Computed values

Calculations on a nearest-neighbor Mg_{Si}–V_{Si} pair in 4H-carborundum (on the quasi-cubic site of Si and the quasi-cubic site of Si, net spin 1 μB at charge -1 and 2 μB at charge -2, in a metastable form at charge -2) with HSE06 (remark: the same atoms are lower as another defect; may be a broken-symmetry spin state; the spin is unsure; the pair isn't bound at some charges; such barriers missed their lab check, and real ones can be far lower) yield a classical electron-capture energy barrier from the crossing of the configuration-coordinate curves, initial charge -1 of 1.88 eV, a Marcus barrier for electron capture in charge state -1 of 0.61 eV and a hole capture barrier from Marcus theory (initial charge state -2) of 1.01 eV. With r2SCAN+rVV10, we obtain for the band of the C-H stretch of CH bonded to two C and W (mixed with the C-H stretch of CH bonded to two C and two W; the 3rd highest in wavenumber of 3 such; one mode per cell) at the reacting site after the step aniline → NHPh* + H* (aniline dissociates at a bond to H) on bare tungsten (110) substrate (1.1 nm² cell) (remark: the product may have lower forms) a mean bond length ⟨r⟩ of the stretching bonds of 1.095 angstrom, a Cartesian harmonic force constant k coupling the two atoms along their bond of 29.8 eV/Å² and a contrib. of named motion to band of 55 %. With HISS, we obtain for Ga on Si's site next to interstitial Cr in diamond cubic Si [Fd-3m] (net spin 4 μB at charge +1 and 5 μB at charge 0) (remark: such values missed their lab check) an E(q = +1, R_eq of q = 0) − E(q = +1, R_eq of q = +1) of 0.07 eV, a Huang–Rhys factor on the q = +1 potential energy surface, starting from the q = 0 structure of 3.4, an effective phonon frequency ħΩ for charge state +1 in the +1/0 configuration coordinate diagram of 20 meV, an E(q = 0, R_eq of q = +1) − E(q = 0, R_eq of q = 0) of 0.08 eV, a Huang–Rhys factor on the q = 0 potential energy surface, starting from the q = +1 structure of 3.7 and an effective phonon frequency ħΩ for charge state 0 in the +1/0 configuration coordinate diagram of 21 meV. With HISS, we obtain for N_O in amorphous Ga-Zn oxide (Ga:Zn = 1:1) (mean over sites, Fermi level at the conduction band minimum, against ½N2 and ½O2) (remark: a learned potential made the glass; not checked against measurements, and a related check on crystals missed; a single hole may be bound too weakly) a formation energy of the defect in the 0 charge state of 4.71 eV.